We ran HSE06 on r2SCAN+rVV10 geometries on tetragonal (P42/nmc) ZrO2 with Sc on 12.5% of the cation sites and compensating vacancies on 3.12% of the O sites (clamped to the polar phase's (001) plane at +2% biaxial strain, in its own lowest orientation, one quasi-random Zr28Sc4O62 cell) (remark: not checked against measurements; the polar phase is strongly distorted; the tetragonal cell is distorted, and is tetragonal only on average) and found that its highest filled level relative to the polar Pca21 film's (aligned at the anions) is -0.10 eV and its lowest empty level relative to the polar Pca21 film's (aligned at the anions) is 0.12 eV.
We ran HSE06 on r2SCAN+rVV10 geometries on antipolar orthorhombic Pbca Hf0.5Zr0.5O2 with an erbium cation fraction of 6.25% and a compensating oxygen-vacancy concentration of 1.56% of O sites (clamped to the polar phase's (001) plane at +2% biaxial strain, in its own lowest orientation, one quasi-random Hf15Zr15Er2O63 cell) (remark: not checked against measurements; 4f levels left out) and found that its highest filled level relative to the polar Pca21 film's (aligned at the anions) is -0.08 eV and its lowest empty level relative to the polar Pca21 film's (aligned at the anions) is 0.12 eV.